DFT results

the reaction CHCHCHCC* → CHCHCC* + CH* on Al-terminated Ni2Al3(10-11)
functional: rev-vdW-DF2
remark: not checked against measurements
reaction energy relative to isolated adsorbed species, without coadsorbate interactions: -0.56 eV

In-Ga-Zn oxide (amorphous, 2:3:1 metal atomic ratio), O atom (neighbours Ga at 1.83 Å (which has 4 O), Ga at 1.88 Å (4 O), In at 2.12 Å (5 O)), quenched sample no. 7, free of defects, convolved with a 1 eV broadening function, energies calibrated on the observed peak of ZnO
functional: LAK with a full core hole on r²SCAN geometries
remark: not checked against measurements; a learned potential made the glass
O K-edge XAS peak cross-section (1st of 2 peaks): 1.06 Mb
O K-edge XAS peak cross-section (peak 2 of 2): 1.39 Mb

bare Al(111), band of the antisymmetric deformation of CH3 bonded to Al (mixed with the antisymmetric deformation of CH3 bonded to Si; 2 modes per cell) at the reacting site after the step SiMe3* → SiMe2* + Me* (earlier: SiMe3(NMe2) dissociates at its bond to NMe2), 1.1 nm² cell
functional: rev-vdW-DF2
remark: such values missed their lab check in r2SCAN+rVV10; the product may have lower forms
mean harmonic wavenumber weighted by IR intensity: 1390 cm⁻¹

Ga3AlP4 in No. 215, In_Ga defect, ordered phase of the alloy
functional: DD-RSH-CAM
nearest-neighbour In–P distance, charge state 0: 2.49 angstrom
In displacement from the ideal lattice site, charge state 0: 0.00 angstrom